Calculated properties

1. HfCp(NMe2)3 adsorbed on bare hexagonal La2O3(0001), non-dissociative adsorption, θ = 0.83 nm⁻²: r²SCAN+rVV10 shortest bond from adsorbate N to surface La 2.72 Å, shortest bond from adsorbate Hf to surface O 2.06 Å, largest change in Hf-N bond length on adsorption 0.141 Å, largest change in Hf-C bond length on adsorption 0.119 Å, largest change in C-N bond length on adsorption 0.016 Å